Computed values

Task: estimate the LDA result for an isolated sheet of monoclinic BiSb3S3Te3 in Cm (1 layer).
Answer: ΔEf -0.15 eV per atom

Task: estimate the MACE-MPA-0 (machine-learned potential) result for monoclinic YScInN3 in P2/m.
Answer: ΔEf -1.09 eV per atom

Task: estimate the optB88-vdW result for monoclinic HfPtSe3Te in Pm.
Answer: ΔEf -0.80 eV per atom

Task: estimate the RPBE result for orthorhombic YSc3Al2N6 in Pmm2 (remark: doubtful: it includes the strain energy of another functional's geometry).
Answer: ΔEf -1.51 eV per atom

Task: estimate the PET-MAD-S 1.6 (machine-learned potential) result for wurtzite cadmium telluride in P6_3mc.
Answer: ΔEf -0.58 eV per atom
As measured, CdTe (zincblende, F-43m) has a formation enthalpy of -22.1 kcal/mol, or -0.479 eV/atom.

Task: estimate the r2SCAN result for trigonal Cs3Sn2PbBr9 in P-3m1.
Answer: ΔEf -1.51 eV per atom

Q: What does MACE-MPA-0+D3(BJ) (machine-learned potential) give for Ga3P2Sb in Imm2?
A: The ΔEf is -0.29 eV per atom.

Task: estimate the PBEsol result for CdHfO3 in Cm.
Answer: ΔEf -2.53 eV per atom

Task: estimate the LDA result for hexagonal ordered Ta0.5Nb0.5C in P-6m2.
Answer: ΔEf -0.44 eV per atom

Q: What does PBEsol give for TiW2VO8 in Cm?
A: The ΔEf is -2.32 eV per atom.

Task: estimate the PBE result for monoclinic Cr3S4 in C2/m (remark: not the ground state; doubtful: it includes the strain energy of another functional's geometry).
Answer: ΔEf -0.73 eV per atom
Experiment gives it a formation enthalpy of -599.2 kJ/mol (brezinaite, 298.15 K).

Q: What does PBE give for orthorhombic iron tetraboride?
A: The ΔEf is -0.16 eV per atom.

Task: estimate the PBEsol result for TiIn3 in Imm2.
Answer: ΔEf -0.07 eV per atom

Task: estimate the PW91 result for trigonal ordered Mg2Ge0.5Si0.5O4 in P3m1 (remark: doubtful: it includes the strain energy of another functional's geometry).
Answer: ΔEf -2.54 eV per atom

Q: What does PET-MAD-S 1.6+D3(BJ) (machine-learned potential) give for Sb3GaSe4Te2 in Cm?
A: The ΔEf is -0.29 eV per atom.

Q: What does rev-vdW-DF2 give for an isolated sheet of rhombohedral GeSb2Se2Te2 in R3m (1 layer)?
A: The ΔEf is -0.11 eV per atom.